{"compound": "bare AlN(10-10)", "system": "C atom (bonded to 2 F and 2 C; one of 4 alike) of intact adsorbed octafluorocyclobutane, coverage 1.08 per nm²", "method": "r2SCAN+rVV10", "internuclear distance of the carbon-fluorine bond [Å]": 1.33, "shortest C–C bond [Å]": 1.57, "C-C bond length (max) [Å]": 1.58, "z − z(top heavy atom of the adsorbate-free surface) [Å]": 3.2}